Simulation summary

r²SCAN gives Ti incorporated on the Al sublattice complexed with H in an interstitial position in wurtzite aluminum nitride (P63mc, no. 186) (M_tot = 1 μ_B at q = +1, M_tot = 0 μ_B at q = 0, metastable state at q = 0) (remark: one charge is never the lowest (negative U); a lower electronic state was found; such values missed their lab check) a luminescence band width at 0 K for capture of a hole by the defect with charge 0 of 0.53 eV. HSE06 predicts that Mg on Si's site next to a vacancy of Si in 4H-SiC (P63mc) (on the quasi-cubic site of Si and the quasi-cubic site of Si, net spin 1 μB at charge +1 and 0 μB at charge 0) (remark: the spin is unsure; may be a broken-symmetry spin state; the same atoms are lower as another defect; such values missed their lab check) has an emission bandwidth at 0 K for electron capture by a center of charge +1 of 0.41 eV. r²SCAN predicts that As at a substitutional site complexed with Zn at a substitutional site in diamond cubic silicon (total magnetic moment 1 μB for q = 0 and 0 μB for q = -1) (remark: less sure for a partly filled level; depends on the cell's size; such values missed their lab check) has an emission bandwidth at 0 K for electron capture by a center of charge 0 of 0.08 eV and a luminescence band width at 0 K for capture of a hole by the defect with charge -1 of 0.06 eV.